Relaxed structures from a DFT study of Cp adsorbed on Al/Ni-terminated NiAl(110) precovered with 6.4 Al(CH3) per nm²

They can include metastable forms and reference structures, such as a clean host or a free molecule. Learned potentials proposed many of the starting structures, and made any amorphous part.

A slab (Al38C11H23Ni32), relaxed in rev-vdW-DF2 with the first 32 atoms held:
104
Lattice="9.9787 0 0 -3.3262 9.408 0 0 0 27.5" pbc="T T F"
Ni 0 0 6
Al 2.495 0 6
Ni 4.989 0 6
Al 7.484 0 6
Al -0.832 2.352 6
Ni 1.663 2.352 6
Al 4.158 2.352 6
Ni 6.652 2.352 6
Ni -1.663 4.704 6
Al 0.832 4.704 6
Ni 3.326 4.704 6
Al 5.821 4.704 6
Al -2.495 7.056 6
Ni 0 7.056 6
Al 2.495 7.056 6
Ni 4.989 7.056 6
Al 0.832 1.176 8.037
Ni 3.326 1.176 8.037
Al 5.821 1.176 8.037
Ni 8.316 1.176 8.037
Ni 0 3.528 8.037
Al 2.495 3.528 8.037
Ni 4.989 3.528 8.037
Al 7.484 3.528 8.037
Al -0.832 5.88 8.037
Ni 1.663 5.88 8.037
Al 4.158 5.88 8.037
Ni 6.653 5.88 8.037
Ni -1.663 8.232 8.037
Al 0.832 8.232 8.037
Ni 3.326 8.232 8.037
Al 5.821 8.232 8.037
Al -0.817 2.359 10.021
Al 4.155 2.386 10.042
Ni 6.635 2.362 10.047
Ni 5.001 7.045 10.036
Al -0.851 9.403 10.044
Al 4.12 9.373 10.038
Ni 6.642 9.371 10.034
Ni 4.958 0.029 10.096
Ni 1.663 2.382 10.118
Ni -1.63 4.683 10.111
Al 0.851 4.712 10.122
Ni 3.327 4.733 10.08
Al 5.838 4.715 10.06
Ni 0.02 7.032 10.092
Al 7.49 7.033 10.056
Al 2.495 7.078 10.118
Ni 8.302 1.165 11.905
Ni 3.306 1.226 12.019
Al 0.796 1.113 12.079
Al 5.807 1.221 12.102
Ni -0.037 3.392 12.123
Al 7.476 3.458 12.119
Al 2.498 3.579 12.142
Ni 4.995 3.572 12.1
Al -0.789 5.846 12.081
Al 4.138 5.964 12.054
Ni -1.699 8.211 12.104
Al 5.817 8.209 12.082
Al 0.782 8.265 12.051
Ni 6.725 5.836 12.16
Ni 1.673 5.957 12.31
Ni 3.334 8.322 12.263
Al 7.808 0.261 13.962
Al 3.997 2.456 13.992
C -0.222 4.176 14.045
Al 5.661 4.826 13.992
Al -2.475 7.062 14.016
Al -0.652 9.341 13.987
C 0.713 3.098 14.085
C 0.539 5.451 14.079
C 1.946 5.112 14.174
C 2.093 3.628 14.325
Al 2.078 8.185 14.257
H 0.431 2.12 14.479
H -1.228 4.109 14.464
H 0.137 6.314 14.615
H 2.645 5.73 14.735
H 2.439 3.381 15.349
C 4.788 2.104 15.796
H 5.833 2.447 15.843
C 2.084 0.382 15.858
C 8.208 0.522 15.887
C 5.127 5.24 15.867
C -2.042 6.726 15.937
H 1.054 0.042 16.031
H 4.786 1.032 16.034
H 8.914 1.354 16.041
H 5.104 6.333 16.002
H 2.112 1.46 16.073
H 4.128 4.85 16.109
H 7.964 5.644 16.138
H -1.066 7.145 16.218
C 2.152 7.717 16.195
H 5.337 9.022 16.316
H 7.301 0.74 16.47
H 1.408 6.949 16.458
H 3.145 7.34 16.485
H 4.242 2.607 16.61
H 5.824 4.83 16.611
H 7.192 7.166 16.616
H -0.604 9.301 16.608
H 1.947 8.602 16.815
